Computed values

LDA predicts that A15 V3Al has a D(E) averaged from about 0.4 eV below to about 0.4 eV above E_F of 1.526 states/eV per atom.
r2SCAN+D3(BJ) gives Sn substituting for Al in Hf2WAl3 (space group R-3m) (1 in 12) a D(E) averaged from about 0.4 eV below to about 0.4 eV above E_F of 0.539 states/eV per atom.